DFT results

ωB97M-V/SMD//B3LYP-D4 with 12 explicit outer waters predicts that the aqueous half-reaction [MoF5(H2O)] + e⁻ ⇌ [MoF5(H2O)]⁻ (remark: the method's mean absolute error on like measurements is 0.19 V) has a standard reduction potential E° versus the standard hydrogen electrode of 1.12 V. r²SCAN+rVV10 gives RuO4/hydroxylated anatase TiO2(001), terminal OH density 4.7 nm⁻² (0.78 intact molecules per nm²) (remark: not checked against measurements; the real surface's reconstruction is left out) an energy of adsorption, negative when adsorption is favorable of -0.55 eV. LAK on r²SCAN geometries gives an O atom (bonded to 1 Ga and 2 Zn; 3.77 Å from the defect) at interstitial H (charge -1; as a hydroxyl; nearest metals Zn at 2.4 Å, Zn at 2.4 Å, Zn at 2.6 Å, Zn at 2.6 Å and Zn at 2.7 Å) in amorphous Ga-Zn oxide (Ga:Zn = 1:5) (remark: such values missed their lab check; a learned potential made the glass; metals trap two of the electrons, and in HSE06 such forms are almost never as stable as charge +1; includes a lasting rearrangement of the glass) a C_Q(¹⁷O) of 4.30 MHz. transition-state theory on rev-vdW-DF2//r²SCAN+rVV10 (no better than guessing on published processes) predicts that the initial uptake of HfCl4 after the inhibitor 2,2,6,6-tetramethyl-3,5-heptanedione (enol) (100 Pa; a full layer wherever it stays) on bare W(110) surface versus an amorphous Si3N4 surface with 4.3 NH2 per nm² and 4.3 NH per nm² (precursor pressure at the surface 10 Pa) (remark: this method missed its lab check on sticking probabilities; first steps on ideal surfaces, not a film's selectivity; one patch of a glass that a learned potential made; the slab has a lower form; this approach missed its lab check on selectivity; uptake on Si3N4 may be too high; uptake on W(110) is rough) has a lg of the substrate-to-substrate uptake rate ratio, W(110) divided by Si3N4, T = 150 °C of -10.3 and a lg of the substrate-to-substrate uptake rate ratio, W(110) divided by Si3N4, T = 250 °C of -9.2. r2SCAN gives F on O's site next to Zn on Al's site in alpha-Al2O3 in R-3c (charge 0, atom: Al with 5 O at 1.84 to 1.95 Å and 1 F at 1.89 Å, 1.9 Å from the defect) a ground-state q_Bader(Al) of 2.53 e and a change in Al Bader charge relative to the perfect crystal of 0.01 e. binary-encounter-Bethe (BEB) theory on Hartree-Fock orbitals with an ωB97M-V threshold predicts that gaseous BCl2(acac) (name: (acetylacetonato)dichloroborane) (remark: not checked against measurements) has a 70 eV total electron ionisation (EI) cross-section of 20.6 Å², a 100 eV total electron ionisation (EI) cross-section of 20.3 Å², a 200 eV total electron ionisation (EI) cross-section of 16.4 Å², a 500 eV total electron ionisation (EI) cross-section of 9.76 Å² and a 1000 eV total electron ionisation (EI) cross-section of 5.95 Å². r²SCAN+rVV10 predicts that zinc blende AlN with Zn on 16.7% of the cation sites and V on 8.33% of the cation sites (stress-free, one quasi-random Al36Zn8V4N48 cell) has a crystal volume per cation-sublattice site of 21.42 Å³. PBE0-D3(BJ)/SMD//B3LYP-D4 predicts that aqueous Si–Si hydrolysis of the silicon model cluster Si(OH)3–SiH3 (no further explicit waters, etchant at 1 mol/L, direct path with no adduct) (remark: this method missed its lab check) has a G(reactant complex) − G(separated reactants) at 25 °C of 4.8 kJ/mol, a Gibbs energy of the transition state relative to the separated reactants (Si-O forms, Si-Si breaks and H transfer, 25 °C) of 148.5 kJ/mol and a free energy of the product complex with respect to the isolated reactants at 25 °C of -82.9 kJ/mol. B2GP-PLYP-D3(BJ)//ωB97X-D3(BJ) gives gaseous W(NtBu)(NMe2) (name: (tert-butylimido)(dimethylamido)tungsten) (remark: the doublet is spin-contaminated, so the true gap may differ much; a ground state's spin is unsure) an electronic energy difference E(doublet) − E(quartet) of 0.10 eV. scalar-relativistic r²SCAN predicts that a pair of neutral Ni and Sb atoms in vacuum (μ < 0 if Sb is δ−, lowest-energy electronic solution found) has a dipole moment at a separation of 1.3 Å of 0.38 D, a dipole moment at a separation of 1.4 Å of -0.12 D, a dipole moment at a separation of 1.5 Å of -0.51 D, a dipole moment at a separation of 1.6 Å of -0.82 D, a dipole moment at a separation of 1.8 Å of -1.20 D and a dipole moment at a separation of 2 Å of -1.45 D. PBEsol predicts that a 5-atom Mo cluster on Ti(0001) (unreacted with the surface) (remark: the same calculation in r2SCAN+rVV10 missed its lab check; the program warned about an electronic state; the slab's magnetism may be an artefact) has an energy of the heaped or upright form less the flat-lying form of 0.73 eV. binary-encounter-Bethe (BEB) theory on Hartree-Fock orbitals with an ωB97M-V threshold gives gaseous SiF3(NEtMe) (name: (ethylmethylamino)trifluorosilane) (remark: not checked against measurements) a 70 eV total electron ionisation (EI) cross-section of 13.8 Å², a 100 eV total electron ionisation (EI) cross-section of 14.1 Å², a 200 eV total electron ionisation (EI) cross-section of 12.0 Å², a 500 eV total electron ionisation (EI) cross-section of 7.50 Å² and a 1000 eV total electron ionisation (EI) cross-section of 4.66 Å².